Simulation summary

tetragonal AlAu₂Pd₂ in I4/mmm by BEEF-vdW -> theoretical band gap 0.0 eV
cubic Ag₃Cd in Pm3̄m, cell parameters taken from Ag₃In by HSE -> theoretical band gap 0.0 eV